{"formula": "TaSi₂", "sg": "No. 180", "case": "F bound to the Ta vacancy, F in 2-fold Si coordination", "xc": "DFT (r2SCAN)", "minimum F-Si distance [Å]": 1.76, "distance from F to the nearest ideal Ta lattice site (vacant) [Å]": 1.20}
{"formula": "TiSi₂", "sg": "No. 63", "case": "Fᵢ migration, F adjacent to 2 Si and 1 Ti at the highest saddle for diffusion parallel to the (010) plane", "xc": "DFT (r2SCAN)", "minimum F-Si distance [Å]": 1.68, "minimum F-Ti distance [Å]": 2.03, "d(F–nearest ideal Si site) [Å]": 1.07, "F hop length [Å]": 1.36}